First-principles data

Within DFT-HSE06, Re on Se's site in free-standing monolayer 2H-WSe2 (remark: such sites, shapes and spins missed their lab check) is found to have a Re–W bond length to the nearest neighbor (q = -1) of 2.41 Å and a Bader charge of Re for the defect in charge state -1 of -0.07 e.